Simulation summary

WMoSe2Te2 [Pm], -2% uniaxial strain along [100] | LDA | density of states within about 0.4 eV of the Fermi energy: 0.291 states/eV per atom
W2Sn2S5Te3 [P3m1], +1% biaxial strain in the (0001) plane | LDA | density of states within about 0.4 eV of the Fermi energy: 0.248 states/eV per atom
HfTi₂SnS₈ [#12] | PBEsol | density of states within about 0.4 eV of the Fermi energy: 0.217 states/eV per atom
Ba₂FeTeO₆ [#123], P4/mmm order with 33% unlike pairs | PBEsol | density of states within about 0.4 eV of the Fermi energy: 0.245 states/eV per atom | spin polarization near the Fermi level: -45.04 % | largest on-site spin moment: 3.433 μB | total energy with respect to the Fm-3m-ordered phase: 38.00 meV per atom